Calculated properties

With DFT-r2SCAN, we obtain for a Ga atom (neighbours O at 1.82, 1.85 and 1.88 Å; H at 1.59 Å; nearest metal Ga at 2.93 Å; 1.59 Å from the defect) at an O vacancy holding one H (charge +1; as H on metal; the missing O was bonded to 1 In, 1 Ga and 2 Zn; nearest metals Ga at 1.7 Å, In at 2.2 Å, Zn at 2.9 Å, Zn at 3.0 Å and Zn at 3.0 Å) in amorphous multicomponent oxide with In, Ga and Zn cations in a mole ratio of 3:1:2 (remark: not checked against measurements; a learned potential made the glass; includes a lasting rearrangement of the glass; without the cell's charged background, about 0.2 eV higher per unit of positive charge; with the core hole its sign may differ) an initial-state Ga 1s binding energy relative to the average for gallium in the defect-free film of 0.43 eV and an initial-state Ga 1s core-level binding energy shift relative to the same atom in the defect-free structure of 0.38 eV. Calculations on a Ga atom (bonded to 5 O; 3.59 Å from the defect) at an O vacancy holding one H (charge -1; as H on metal; the missing O was bonded to 3 Ga; nearest metals Ga at 1.6 Å, Ga at 1.9 Å, Ga at 2.4 Å, Ga at 3.2 Å and Ga at 3.5 Å) in amorphous Ga2O3 with DFT-r2SCAN (remark: not checked against measurements; a learned potential made the glass; metals trap two of the electrons, and in HSE06 such forms are almost never as stable as charge +1; without the cell's charged background, about 0.2 eV higher per unit of positive charge; with the core hole its sign may differ) yield an initial-state Ga 1s binding energy relative to the average for gallium in the defect-free film of -0.39 eV and an initial-state Ga 1s core-level binding energy shift relative to the same atom in the defect-free structure of -0.19 eV. With DFT-r2SCAN, we obtain for a Ga atom (bonded to 4 O; 3.46 Å from the defect) at interstitial H (charge -1; as a hydroxyl; nearest metals In at 2.5 Å, In at 2.6 Å, Zn at 2.6 Å, Zn at 2.8 Å and In at 2.9 Å) in amorphous In-Ga-Zn oxide (In:Ga:Zn = 1:1:2) (remark: not checked against measurements; a learned potential made the glass; metals trap two of the electrons, and in HSE06 such forms are almost never as stable as charge +1; without the cell's charged background, about 0.2 eV higher per unit of positive charge; with the core hole its sign may differ) an initial-state Ga 1s binding energy relative to the average for gallium in the defect-free film of -0.33 eV and an initial-state Ga 1s core-level binding energy shift relative to the same atom in the defect-free structure of -0.13 eV. Calculations on a Ga atom (bonded to 4 O and 1 H; to 5 O without the defect; 1.73 Å from the defect) at an O vacancy holding two H (charge 0; as two H on metals; the missing O was bonded to 3 Ga; nearest metals Ga at 1.6 Å, Ga at 2.0 Å, Ga at 2.1 Å, Ga at 3.5 Å and Ga at 3.5 Å) in amorphous Ga-Zn oxide (Ga:Zn = 5:1) with DFT-r2SCAN (remark: not checked against measurements; a learned potential made the glass; with the core hole its sign may differ) yield an initial-state Ga 1s binding energy relative to the average for gallium in the defect-free film of 0.46 eV and an initial-state Ga 1s core-level binding energy shift relative to the same atom in the defect-free structure of -0.06 eV. With DFT-r2SCAN, we obtain for a Ga atom (with a share of the trapped electrons; neighbours O at 1.85, 1.87 and 1.92 Å; nearest metal In at 2.78 Å; 1.47 Å from the defect) at an O vacancy (charge 0; the missing O was bonded to 1 In, 1 Ga and 1 Zn; nearest metals Ga at 1.5 Å, In at 1.9 Å, Zn at 2.2 Å, Ga at 3.3 Å and Ga at 3.4 Å) in a-InGaZnO₄ at a low density of 4.75 g/cm³ (remark: not checked against measurements; a learned potential made the glass; with the core hole its sign may differ) an initial-state Ga 1s binding energy relative to the average for gallium in the defect-free film of -0.14 eV and an initial-state Ga 1s core-level binding energy shift relative to the same atom in the defect-free structure of 0.43 eV. Calculations on a Ga atom (bonded to 4 O; 3.11 Å from the defect) at interstitial H (charge -1; as a hydroxyl; nearest metals In at 2.6 Å, In at 2.8 Å, In at 2.9 Å, Ga at 3.0 Å and In at 3.1 Å) in amorphous In-Ga-Zn oxide (In:Ga:Zn = 2:2:1) with DFT-r2SCAN (remark: not checked against measurements; a learned potential made the glass; the structure isn't a minimum in HSE06; metals trap two of the electrons, and in HSE06 such forms are almost never as stable as charge +1; includes a lasting rearrangement of the glass; without the cell's charged background, about 0.2 eV higher per unit of positive charge; with the core hole its sign may differ) yield an initial-state Ga 1s binding energy relative to the average for gallium in the defect-free film of -0.24 eV and an initial-state Ga 1s core-level binding energy shift relative to the same atom in the defect-free structure of -0.01 eV. With DFT-r2SCAN, we obtain for a Ga atom (bonded to 4 O; 3.74 Å from the defect) (the higher in shift of 2 such) at an O vacancy (charge 0; the missing O was bonded to 3 Ga; nearest metals Ga at 1.4 Å, Ga at 1.7 Å, Ga at 2.1 Å, Ga at 3.5 Å and Ga at 3.5 Å) in amorphous multicomponent oxide with In, Ga and Zn cations in a mole ratio of 1:3:2 (remark: not checked against measurements; a learned potential made the glass; with the core hole its sign may differ) an initial-state Ga 1s binding energy relative to the average for gallium in the defect-free film of 0.45 eV and an initial-state Ga 1s core-level binding energy shift relative to the same atom in the defect-free structure of 0.46 eV. With DFT-r2SCAN, we obtain for a Ga atom (with a share of the trapped electrons; neighbours O at 1.92, 1.93, 2.00 and 2.15 Å; nearest metal Ga at 2.44 Å; 1.85 Å from the defect) at an O vacancy (charge 0; the missing O was bonded to 3 Ga; nearest metals Ga at 1.5 Å, Ga at 1.8 Å, Ga at 2.1 Å, Ga at 3.2 Å and Ga at 3.5 Å) in amorphous In-Ga-O with In:Ga = 1:5 (remark: not checked against measurements; a learned potential made the glass; with the core hole its sign may differ) an initial-state Ga 1s binding energy relative to the average for gallium in the defect-free film of -0.13 eV and an initial-state Ga 1s core-level binding energy shift relative to the same atom in the defect-free structure of -0.17 eV. Calculations on a Ga atom (bonded to 5 O; 3.60 Å from the defect) at interstitial H (charge -1; as H on metal; nearest metals In at 1.8 Å, In at 2.1 Å, Zn at 2.2 Å, Zn at 2.8 Å and Ga at 3.0 Å) in amorphous multicomponent oxide with In, Ga and Zn cations in a mole ratio of 4:1:1 with DFT-r2SCAN (remark: not checked against measurements; a learned potential made the glass; the structure isn't a minimum in HSE06; usually not the lowest form at this charge; without the cell's charged background, about 0.2 eV higher per unit of positive charge; with the core hole its sign may differ) yield an initial-state Ga 1s binding energy relative to the average for gallium in the defect-free film of -0.06 eV and an initial-state Ga 1s core-level binding energy shift relative to the same atom in the defect-free structure of -0.03 eV. With DFT-r2SCAN, we obtain for a Ga atom (bonded to 4 O; 3.07 Å from the defect) at interstitial H (charge -1; as H on metal; nearest metals Ga at 1.5 Å, Ga at 3.0 Å, In at 3.0 Å, Ga at 3.1 Å and Ga at 3.2 Å) in amorphous In-Ga-O with In:Ga = 3:1 (remark: not checked against measurements; a learned potential made the glass; usually not the lowest form at this charge; without the cell's charged background, about 0.2 eV higher per unit of positive charge; with the core hole its sign may differ) an initial-state Ga 1s binding energy relative to the average for gallium in the defect-free film of 0.24 eV and an initial-state Ga 1s core-level binding energy shift relative to the same atom in the defect-free structure of 0.10 eV. With DFT-r2SCAN, we obtain for a Ga atom (bonded to 4 O; to 5 O without the defect; 2.23 Å from the defect) at an O vacancy (charge +2; the missing O was bonded to 2 In and 2 Ga; nearest metals Ga at 2.2 Å, In at 2.6 Å, In at 2.7 Å, Ga at 2.7 Å and Ga at 3.4 Å) in amorphous In-Ga-O with In:Ga = 2:1 (remark: not checked against measurements; a learned potential made the glass; without the cell's charged background, about 0.2 eV higher per unit of positive charge; with the core hole its sign may differ) an initial-state Ga 1s binding energy relative to the average for gallium in the defect-free film of 0.04 eV and an initial-state Ga 1s core-level binding energy shift relative to the same atom in the defect-free structure of 0.39 eV. Calculations on a Ga atom (bonded to 4 O; 3.63 Å from the defect) at interstitial H (charge -1; as H on metal; nearest metals Ga at 1.6 Å, Zn at 1.7 Å, Ga at 2.5 Å, Ga at 3.0 Å and In at 3.0 Å) in amorphous multicomponent oxide with In, Ga and Zn cations in a mole ratio of 2:3:1 with DFT-r2SCAN (remark: not checked against measurements; a learned potential made the glass; usually not the lowest form at this charge; includes a lasting rearrangement of the glass; without the cell's charged background, about 0.2 eV higher per unit of positive charge; with the core hole its sign may differ) yield an initial-state Ga 1s binding energy relative to the average for gallium in the defect-free film of -0.35 eV and an initial-state Ga 1s core-level binding energy shift relative to the same atom in the defect-free structure of -0.11 eV.